Computed values

AlIn₄As₃Sb₂ in #8 by PET-MAD-S 1.6 (machine-learned potential) => energy of formation -0.33 eV/atom
Zn₅SeTe₄(1 0 0) surface in #82, film 14.2 angstroms in thickness by HSE06@PBE => ionization energy 5.75 eV